First-principles data

| Formula | Space group | Functional | Calculated band gap [eV] |
|---|---|---|---|
| ordered Cs0.5Li0.5LaSe2 | Cmcm, #63 | hybrid DFT (HSE06) | 2.43 |
| Cs3K2AuSb2 | R-3m, #166 | hybrid DFT (HSE06) | 1.80 |
| VOF2 | Cc, #9 | hybrid DFT (HSE06) | 3.25 |
| KTa5O13 | Pbcm, #57 | hybrid DFT (HSE06) | 4.81 |
| Na2CaAsF | P4/mmm, #123 | hybrid DFT (HSE06) | 1.91 |
| Ge3SCl4 | Cc, #9 | r²SCAN+rVV10 | 2.99 |
| SrMnIrSi2 | I-4m2 | hybrid DFT (HSE06) | 0.00 |
| PtSc6S4 | Cmcm, #63 | hybrid DFT (HSE06) | 0.00 |